According to r2SCAN, Na3SmY2S6 in C2/m (remark: 4f levels left out) has a hull distance of 1 meV per atom and a ρ_calc of 3.55 g cm⁻³.

According to r2SCAN+rVV10, Ba6P3ICl2 in C2/m has an average net Bader charge per Ba atom of 1.37 e, an average net Bader charge per P atom of -1.89 e, an average net Bader charge per I atom of -0.81 e and an average net Bader charge per Cl atom of -0.88 e.